DFT results

The point defect H_i^{0} in SnY5Te4 (space group I4/m) (30-atom cell, from the pure elements) was studied in HSE06 hybrid DFT (remark: doubtful: it includes the strain energy of another functional's geometry), where its defect formation energy equals 0.23 eV.
The point defect V_Al^{0} in AlAg2CaS4 (space group I-42m) (32-atom cell, from the pure elements) was studied in SCAN (remark: doubtful: it includes the strain energy of another functional's geometry), where its defect formation energy equals 5.80 eV.
The point defect S_Te^{0} (next to 3 Hg and 1 Zn) in Zn2HgSTe2 (space group P3m1) (24-atom cell, from the pure elements) was studied in PBEsol+D3(BJ) (remark: doubtful: it includes the strain energy of another functional's geometry), where its defect formation energy equals -0.45 eV.
Within GGA-PBEsol, the point defect V_Na^{0} in ZnNaSb (space group P4/nmm) (under -1.5% of biaxial strain in the (001) plane, 24-atom cell, from the pure elements) is found to have a defect formation energy of 1.01 eV.
The point defect B_i^{0} in FeCaB (space group P4/nmm) (24-atom cell, from the pure elements) was studied in SevenNet-0 (machine-learned potential), where its defect formation energy equals 0.66 eV.
Within rVV10, the point defect V_S^{0} (site 5 of 8) in Mo2WTaS8 (space group Pm) (24-atom cell, from the pure elements) is found to have a defect formation energy of 3.32 eV.
The point defect Mg_Ga^{0} in ordered MgGa1.5Al0.5O4 (space group R3m) (28-atom cell, from the pure elements) was studied in r2SCAN meta-GGA, where its defect formation energy equals 0.75 eV.
A neutral Se-on-Te antisite (site 5 of 6) in Zn7SeTe6 (space group R3m) (42-atom cell, from the pure elements) was studied in HSE06 hybrid DFT (remark: doubtful: it includes the strain energy of another functional's geometry), where its defect formation energy equals -0.56 eV.
Within r2SCAN meta-GGA, the point defect Vac_Nb^{0} in NbVO4 (space group Pmma) (24-atom cell, from the pure elements) is found to have a defect formation energy of 3.87 eV.
Within DFT-LDA, the point defect V_C^{0} (site 2 of 3) in Sn2Si4C5Ge (space group P2) (48-atom cell, from the pure elements) (remark: doubtful: it includes the strain energy of another functional's geometry) is found to have a defect formation energy of 1.09 eV.
The point defect V_In^{0} (5-fold site) in ordered InGaS1.5Se1.5 (space group Cm) (30-atom cell, from the pure elements) was studied in r2SCAN+D3(BJ), where its defect formation energy equals 3.11 eV.
Within r2SCAN meta-GGA, the point defect Al_Ti^{0} in Al4Ti2Sc (space group I4/mmm) (28-atom cell, from the pure elements) is found to have a defect formation energy of 0.51 eV.
Within SevenNet-l3i5 (machine-learned potential), the point defect H_i^{0} in Al4Cu (space group I4/mmm) (25-atom cell, Al-rich) is found to have a defect formation energy of 0.20 eV.
The point defect V_Cd^{0} in Zn4Cd3Se7 (space group R3) (42-atom cell, from the pure elements) was studied in r2SCAN+D3(BJ)+SOC (remark: doubtful: it includes the strain energy of another functional's geometry), where its defect formation energy equals 3.66 eV.
Within GGA-PBEsol, the point defect Cu_i^{0} in SnCu6O8 (space group Fm-3m) (30-atom cell, from the pure elements) is found to have a defect formation energy of 2.02 eV.
Within r2SCAN meta-GGA, a neutral Sr-on-Ca antisite in SrCa2Zn2Si2 (space group R-3m) (28-atom cell, from the pure elements) is found to have a defect formation energy of 0.01 eV.